Calculated properties

* Ca2AlTaO6 (P21/c): DFT-r2SCAN volume 11.1 Å³ per atom
* brucite magnesium hydroxide (P-3m1, no. 164): DFT-r2SCAN calculated band gap 5.20 eV
* Bi2S2Te (P321, no. 150), (0001) slab: r²SCAN+rVV10 ionization potential 6.36 eV
* YScWN4 (Pnma): DFT-r2SCAN energy of formation -1.50 eV per atom
* Bi8As8O23 (P1): r²SCAN+rVV10 net moment 0.00 μB per atom
* ScNi4As2 (R-3m), (0001) surface, no spin: DFT-r2SCAN work function 4.37 eV
* CuMnS2 (C2/m, no. 12), (110) slab, alternate slab termination: DFT-r2SCAN surface energy 0.46 J/m²
* Be2SSe3Zn2 (Pmn21, no. 31), carriers: holes: DFT-HSE06 hole mass in HSE06, in the lightest direction 0.28 mₑ, hole mass in HSE06, in the heaviest direction 1.34 mₑ, assured density-of-states mass of the holes in HSE06 0.69 mₑ, complexity factor of the holes in HSE06 1.3, assured complexity factor of the holes in HSE06 1.3, least vertical distance from the holes' band to the next, near its edge, in HSE06 0.18 eV